DFT results

With r²SCAN, we obtain for Rb₂TiBrCl₅ (I4mm, no. 107) (+0.75% uniaxial deformation along [110]) a strain-induced change in total energy of 0.022 meV atom⁻¹ and a uniaxial tensile stress (negative in compression) of 0.111 GPa.
With EAM (force field), we obtain for Fe3CoPd2Ni6 (P4mm) (+1.5% biaxial strain in the (110) plane, other dimensions held) a strain-induced change in total energy of 5.395 meV atom⁻¹ and an average in-plane stress (tensile positive) of 4.648 GPa.
With r2SCAN+D3(BJ), we obtain for Se₂S (P1, no. 1) (biaxial ε∥ = -3.6%, (001) plane) a strain-induced change in total energy of 5.969 meV atom⁻¹ and an average in-plane stress (tensile positive) of -0.922 GPa.
With GFN1-xTB (tight binding), we obtain for In4AlP4Sb (Imm2) (+3% biaxial strain in the (001) plane, other dimensions held) a strain-induced change in total energy of 19.80 meV atom⁻¹ and an average in-plane stress (tensile positive) of 3.739 GPa.
With PET-MAD-S 1.6 (machine-learned potential), we obtain for beta-molybdenum monoboride (biaxial ε∥ = -0.5%, (100) plane) a strain-induced change in total energy of 0.799 meV atom⁻¹ and an average in-plane stress (tensile positive) of -2.414 GPa.
Calculations on LaIrSbO6 (P312) (-4.5% biaxial strain in the (0001) plane, other dimensions held) with MACE-MPA-0 (machine-learned potential) yield a strain-induced change in total energy of 62.93 meV atom⁻¹ and an average in-plane stress (tensile positive) of -17.45 GPa.
Calculations on PuB₂C (R3̄m, no. 166) (biaxial ε∥ = +4.5%, (101̄0) plane) with GGA-PBEsol (remark: doubtful) yield a strain-induced change in total energy of 47.60 meV atom⁻¹.
Calculations on hexagonal lanthanum sesquioxide (P3̄m1, no. 164) (-1% uniaxial deformation along [112̄0]) with LAK yield a strain-induced change in total energy of 0.524 meV atom⁻¹ and a uniaxial tensile stress (negative in compression) of -0.907 GPa.
With GGA-PBEsol, we obtain for GeSe2 (I-42d) (-1.5% biaxial strain in the (110) plane) a strain-induced change in total energy of 1.357 meV atom⁻¹ and an average in-plane stress (tensile positive) of -0.541 GPa.
Calculations on Ga₄SnSb₂Te (Fmm2, no. 42) (+2.4% biaxial strain in (001), no Poisson relaxation) with MACE-MPA-0 (machine-learned potential) yield a strain-induced change in total energy of 9.487 meV atom⁻¹ and an average in-plane stress (tensile positive) of 1.979 GPa.
With r²SCAN, we obtain for In₅SnSb₂AsTe (P1, no. 1) (+3% biaxial strain in (001), no Poisson relaxation) a strain-induced change in total energy of 17.37 meV atom⁻¹ and an average in-plane stress (tensile positive) of 2.551 GPa.
With HSE06, we obtain for VTi₂Si₂C₅ (P3m1, no. 156) (biaxial ε∥ = -1.5%, (112̄0) plane) (remark: doubtful) a strain-induced change in total energy of 5.555 meV atom⁻¹ and an average in-plane stress (tensile positive) of -5.225 GPa.
Calculations on UBiTe (P4/nmm) (+3% biaxial strain in the (001) plane, other dimensions held) with PET-OMat-S (machine-learned potential) yield a strain-induced change in total energy of 21.64 meV atom⁻¹ and an average in-plane stress (tensile positive) of 3.547 GPa.
Calculations on InAl₄As₄Sb (I4̄m2, no. 119) (+2.4% biaxial strain in (001), no Poisson relaxation) with MACE-MPA-0 (machine-learned potential) yield a strain-induced change in total energy of 11.94 meV atom⁻¹ and an average in-plane stress (tensile positive) of 2.938 GPa.
Calculations on CdPb₄Se₅ (I4/mmm, no. 139) (+2% biaxial strain in (110), no Poisson relaxation) with GFN1-xTB (tight binding) yield a strain-induced change in total energy of 11.59 meV atom⁻¹ and an average in-plane stress (tensile positive) of 3.228 GPa.
Calculations on CuAs2O4 (P42/mbc) (+1.5% biaxial strain in the (110) plane) with PET-OMat-S+D3(BJ) (machine-learned potential) yield a strain-induced change in total energy of 2.013 meV atom⁻¹ and an average in-plane stress (tensile positive) of 1.393 GPa.
With rigid-ion Morse (force field), we obtain for Mg4TiSnO8 (P-1) (-1% biaxial strain in the (001) plane) a strain-induced change in total energy of 1.855 meV atom⁻¹ and an average in-plane stress (tensile positive) of -2.391 GPa.
Calculations on UBi₂O₆ (P3̄m1, no. 164) (biaxial ε∥ = +0.5%, (0001) plane) with PBEsol+SOC yield a strain-induced change in total energy of 0.545 meV atom⁻¹ and an average in-plane stress (tensile positive) of 1.208 GPa.
Calculations on CrCu₂ZnN (P4/mmm, no. 123) (biaxial ε∥ = -1.5%, (001) plane) with LDA yield a strain-induced change in total energy of 5.505 meV atom⁻¹ and an average in-plane stress (tensile positive) of -5.566 GPa.
With PET-OMat-S (machine-learned potential), we obtain for CuAl2-type dimolybdenum boride (+1% biaxial strain in (001), no Poisson relaxation) a strain-induced change in total energy of 4.698 meV atom⁻¹ and an average in-plane stress (tensile positive) of 6.004 GPa.
With GGA-PBEsol, we obtain for Rb₂SiSb₂ (Ibam, no. 72) (biaxial ε∥ = -0.5%, (010) plane) a strain-induced change in total energy of 0.271 meV atom⁻¹ and an average in-plane stress (tensile positive) of -0.230 GPa.
Calculations on Mg₂Cd₃ZnS₆ (P2/m, no. 10) (-1% uniaxial deformation along [001]) with GGA-PBEsol yield a strain-induced change in total energy of 0.669 meV atom⁻¹ and a uniaxial tensile stress (negative in compression) of -0.988 GPa.
With r²SCAN, we obtain for CrRuIrGa (R3m, no. 160) (+1% uniaxial deformation along [11̄00]) a strain-induced change in total energy of 1.545 meV atom⁻¹ and a uniaxial tensile stress (negative in compression) of 3.622 GPa.
With optB88-vdW, we obtain for ZrTiS₄ (P2/m, no. 10) (biaxial ε∥ = -3%, (100) plane) a strain-induced change in total energy of 21.12 meV atom⁻¹ and an average in-plane stress (tensile positive) of -5.553 GPa.
Calculations on Ti7Bi (I4/mmm) (+1.5% biaxial strain in the (110) plane) with MACE-MPA-0 (machine-learned potential) yield a strain-induced change in total energy of 5.631 meV atom⁻¹ and an average in-plane stress (tensile positive) of 3.269 GPa.
With MEAM (force field), we obtain for CoPd (Pmma, no. 51) (biaxial ε∥ = +1.5%, (001) plane) a strain-induced change in total energy of 9.855 meV atom⁻¹ and an average in-plane stress (tensile positive) of 7.845 GPa.
Calculations on Ruddlesden-Popper distrontium titanate (I4/mmm, no. 139) (+3% uniaxial deformation along [110]) with rigid-ion Morse (force field) yield a strain-induced change in total energy of 6.705 meV atom⁻¹ and a uniaxial tensile stress (negative in compression) of 5.015 GPa.
With GGA-PBEsol, we obtain for Ag₂In₂GaSn₃ (C222, no. 21) (+2% biaxial strain in (100), no Poisson relaxation) (remark: doubtful: the k-mesh, or the interpolation on it, may be too coarse) a strain-induced change in total energy of 6.472 meV atom⁻¹ and an average in-plane stress (tensile positive) of 2.209 GPa.
With r²SCAN, we obtain for dolomite-type MgCdC₂O₆ (R3̄, no. 148) (-4.5% [112̄0] uniaxial strain, lateral dimensions fixed) a strain-induced change in total energy of 17.96 meV atom⁻¹ and a uniaxial tensile stress (negative in compression) of -12.33 GPa.
Calculations on Zr₃NbAl₂C₂ (P3m1, no. 156) (+2% biaxial strain in (0001), no Poisson relaxation) with PET-OMat-S (machine-learned potential) yield a strain-induced change in total energy of 13.02 meV atom⁻¹ and an average in-plane stress (tensile positive) of 5.993 GPa.
Calculations on tantalum monoarsenide (TaAs) (I4₁md, no. 109) (+5.4% [110]/[001] shear strain) with HSE06 yield a strain-induced change in total energy of 14.48 meV atom⁻¹ and a shear component of the stress tensor of 5.357 GPa.
Calculations on KHg₄Bi₃ (P4/mmm, no. 123) (biaxial ε∥ = -1.5%, (001) plane) with PET-OMat-S (machine-learned potential) yield a strain-induced change in total energy of 1.445 meV atom⁻¹ and an average in-plane stress (tensile positive) of -0.410 GPa.